DFT results

## amorphous Ga2O3, Ga atom (bonded to 4 O; 3.58 Å from the defect) at an O vacancy (charge +2; the missing O was bonded to 2 Ga; nearest metals Ga at 2.5 Å, Ga at 2.9 Å, Ga at 3.2 Å, Ga at 3.4 Å and Ga at 3.6 Å)
r²SCAN results
remark: not checked against measurements; a learned potential made the glass; includes a lasting rearrangement of the glass; without the cell's charged background, about 0.2 eV higher per unit of positive charge; with the core hole its sign may differ
initial-state Ga 1s binding energy relative to the average for gallium in the defect-free film: 0.53 eV
initial-state chemical shift of the Ga 1s XPS binding energy from the same atom's defect-free value: 0.03 eV

## amorphous Ga-Zn oxide (Ga:Zn = 1:1), Ga atom (bonded to 5 O; 3.29 Å from the defect) at an O vacancy (charge +2; the missing O was bonded to 4 Zn; nearest metals Zn at 1.8 Å, Zn at 2.1 Å, Zn at 2.4 Å, Zn at 2.5 Å and Ga at 3.0 Å)
r²SCAN results
remark: not checked against measurements; a learned potential made the glass; without the cell's charged background, about 0.2 eV higher per unit of positive charge; with the core hole its sign may differ
initial-state Ga 1s binding energy relative to the average for gallium in the defect-free film: 0.24 eV
initial-state chemical shift of the Ga 1s XPS binding energy from the same atom's defect-free value: 0.14 eV

## amorphous In-Ga-Zn oxide (In:Ga:Zn = 1:2:1), Ga atom (bonded to 5 O; to 6 O without the defect; 2.36 Å from the defect) at an O vacancy holding two H (charge +2; as one H on metal and a hydroxyl; the missing O was bonded to 2 Ga and 1 Zn; nearest metals Ga at 1.7 Å, Zn at 2.1 Å, Ga at 2.9 Å, Ga at 3.1 Å and Zn at 3.3 Å)
r²SCAN results
remark: not checked against measurements; a learned potential made the glass; includes a lasting rearrangement of the glass; without the cell's charged background, about 0.2 eV higher per unit of positive charge; with the core hole its sign may differ
initial-state Ga 1s binding energy relative to the average for gallium in the defect-free film: 0.09 eV
initial-state chemical shift of the Ga 1s XPS binding energy from the same atom's defect-free value: 0.29 eV

## amorphous Ga-Zn oxide (Ga:Zn = 2:1), Ga atom (bonded to 5 O; 3.85 Å from the defect) at an O vacancy (charge 0; the missing O was bonded to 3 Ga; nearest metals Ga at 1.3 Å, Ga at 1.8 Å, Ga at 2.9 Å, Zn at 3.4 Å and Ga at 3.5 Å)
r²SCAN results
remark: not checked against measurements; a learned potential made the glass; includes a lasting rearrangement of the glass; with the core hole its sign may differ
initial-state Ga 1s binding energy relative to the average for gallium in the defect-free film: -0.46 eV
initial-state chemical shift of the Ga 1s XPS binding energy from the same atom's defect-free value: -0.10 eV

## amorphous Ga-Zn-O with Ga:Zn = 5:1, Ga atom (bonded to 5 O; 3.77 Å from the defect) at an O vacancy holding two H (charge 0; as two H on metals; the missing O was bonded to 3 Ga; nearest metals Ga at 1.8 Å, Ga at 2.1 Å, Ga at 2.2 Å, Ga at 3.1 Å and Zn at 3.4 Å)
r²SCAN results
remark: not checked against measurements; a learned potential made the glass; with the core hole its sign may differ
initial-state Ga 1s binding energy relative to the average for gallium in the defect-free film: 0.37 eV
initial-state chemical shift of the Ga 1s XPS binding energy from the same atom's defect-free value: 0.04 eV